DFT results

Formula & Symmetry & Case & Functional & Remark & Result & expt. \\
\hline
Mn₂CoNi & Pmmm & (001)-plane biaxial strain: +2% & DFT (PBEsol) & - & out-of-plane strain ε⊥ for the (001) orientation -0.966 % & - \\
AuCuSnBi & P2/m & ε_[010] = +1.6%, uniaxial & MACE-MPA-0 (machine-learned potential) & - & strain energy per atom 0.776 meV atom⁻¹; longitudinal stress in uniaxial tension (+) or compression (−) 0.685 GPa & - \\
Si₄GeC₃ & P4̄3m & +2% uniaxial deformation along [111], cell otherwise fixed & PW91 & - & strain energy per atom 5.199 meV atom⁻¹; longitudinal stress in uniaxial tension (+) or compression (−) 6.261 GPa & - \\
Cs2PtC2 & P-3m1 & +4.5% uniaxial strain along [0001] & DFT (PBEsol) & - & average strain perpendicular to the loading direction -0.806 % & - \\
W₂MoN₃ & P6̄m2 & (0001)-plane biaxial strain: +1% & DFT (PBE) & - & cell volume per atom 11 Å3/atom & - \\
ordered Ge₀.₅Sn₀.₅S₂ & - & free-standing 2D crystal, keeping the GeSnSe₄ lattice & HSE06+D3(BJ) & - & calculated smallest valence-to-conduction band gap at the same k-point 2.098 eV & - \\
Hf₂ZrTiO₈ & P2 & (001)-plane biaxial strain: +2% & PET-MAD-S 1.6 (machine-learned potential) & - & cell volume per atom 14 Å3/atom & - \\
LiCuIn2Se4 & I-4 & -1.5% biaxial strain in the (001) plane & DFT (PBEsol) & - & mh* (harmonic average over directions) 0.194 m_e; strain energy per atom 1.980 meV atom⁻¹; average in-plane stress (σxx + σyy)/2 (tensile > 0) -0.774 GPa & - \\
Hf5Si4N & R-3m & - & r2SCAN meta-GGA & - & heat of formation -0.7 eV per atom & - \\
Fe₃Co₂Pd & P4/mmm & - & revTPSS & - & net magnetic moment μ 2.1 μB per atom & - \\
In₃GaSe₃S & P3m1 & (0001) plane strained biaxially by +2.4%, remaining dimensions unchanged & PBE+D3(BJ) & - & mean distance to the closest neighbouring atom 2.607 Å; minimum first-shell distance around In 2.569 Å; d_max from In to its first coordination shell 2.805 Å & - \\
CdZn5S6 & P3m1 & +3% biaxial strain in the (0001) plane & HSE06@PBE & - & calculated smallest valence-to-conduction band gap at the same k-point 2.508 eV & - \\
wurtzite BeO & P63mc & -3% uniaxial strain along [0001] & HSE06@PBE & - & calculated electronic band gap 9.6 eV & unstrained BeO (P63mc): band gap 10.59 eV (ground-state structure, not zinc-blende; at Γ) \\
GeSi₅ & Cm & (001)-plane biaxial strain: +1.2% & PBE0@PBE & - & calculated smallest valence-to-conduction band gap at the same k-point 1.647 eV & - \\
AgCoO₂ & R3̄m & - & DFT-LDA & - & cell volume per atom 10 Å3/atom & - \\
Ru2GeSi & P21 & +1% biaxial strain in the (001) plane & DFT (PBEsol) & - & lowest q = 0 optical phonon frequency ν_opt (minus sign if imaginary) 133.4 cm-1 & - \\
Hf₅TiN₆ & P4/mmm & ε_[100] = -2%, uniaxial & DFT (PBE) & - & electronic DOS in a window of about ±0.4 eV centered on the Fermi energy 0.329 states/eV per atom & - \\
NbWS₄ & P6̄m2 & (0001)-plane biaxial strain: +0.5% & PBE+D3(BJ) & - & a-axis length 3.240 Å; unit-cell edge length c 11.97 Å; density 6.178 g/cm3; mean distance to the closest neighbouring atom 2.438 Å; minimum first-shell distance around Nb 2.451 Å; d_max from Nb to its first coordination shell 2.451 Å & - \\
zinc-blende GaSb & F4̄3m & - & DFT (PBEsol) & - & energy relative to wurtzite -11.60 meV atom⁻¹ & - \\
HfTaC2 & R-3m & - & DFT (PBE) & - & electronic DOS in a window of about ±0.2 eV centered on the Fermi energy 0.289 states/eV per atom; mean Fermi velocity ⟨vF⟩ 7.340 10⁵ m/s & - \\
NiAg & R3̄m & P = 1.5 GPa & DFT (PBEsol) & doubtful & electronic DOS in a window of about ±0.2 eV centered on the Fermi energy 0.977 states/eV per atom; spin polarization around the Fermi energy -49.10 % & - \\
MnFe₂Co₂ & Imm2 & ε_[100] = -2%, uniaxial & DFT (PBEsol) & doubtful & cell volume per atom 10 Å3/atom & - \\
FeNiBr₄ & - & free-standing 2D crystal & vdW-DF-cx & - & electronic DOS in a window of about ±0.2 eV centered on the Fermi energy 0.784 states/eV per atom; spin polarization around the Fermi energy -99.99 %; largest local magnetic moment (spin contribution) 3.581 μ_B & - \\
TaTiN & P4/nmm & - & r2SCAN meta-GGA & doubtful: it includes the strain energy of another functional's geometry & heat of formation -0.9 eV per atom & - \\